We ran r2SCAN, from the elastic constants on ZrTiInN (space group P-3m1) and found that its longitudinal sound speed of a polycrystal is 6.21 km/s, its shear sound speed of a polycrystal is 3.67 km/s and its Debye temperature from the elastic constants is 481 K.

When the (1 0 -1) surface plane of Sr2Y3Te6 (space group No. 12) is calculated with r2SCAN+rVV10, the surface energy is 0.5 J/m2.